First-principles data

We ran DFT (PBEsol) on AlBP₂ [Pmn2₁] (+1.5% strain applied along the [100] axis) and found that its elastic strain energy is 2.098 meV atom⁻¹ and its uniaxial stress (tension positive) is 2.897 GPa.
We ran r2SCAN+rVV10 on NO₃Sr₂Ta [Cmcm] ((010) in-plane biaxial strain of -2.4%) and found that its elastic strain energy is 15.46 meV atom⁻¹ and its mean biaxial stress (tension positive) is -7.272 GPa.
We ran r2SCAN meta-GGA on ordered Ga₀.₅Al₀.₅N [P3m1] ((10-10)-plane biaxial strain: +2.4%, cell clamped out of plane) and found that its elastic strain energy is 18.25 meV atom⁻¹ and its mean biaxial stress (tension positive) is 10.79 GPa.
We ran PET-MAD-S 1.6 (machine-learned potential) on Al₄AsGaSb₄ [R3m] ((0001)-plane biaxial strain: +3%, cell clamped out of plane) and found that its elastic strain energy is 18.84 meV atom⁻¹ and its mean biaxial stress (tension positive) is 3.368 GPa.